Simulation summary

AgCu2 [P3112] by EAM (force field) -> volume 13.8 Å³/atom
Na2HgGeS4 [Fmm2] by PET-MAD-S 1.6 (machine-learned potential) -> volume 25.2 Å³/atom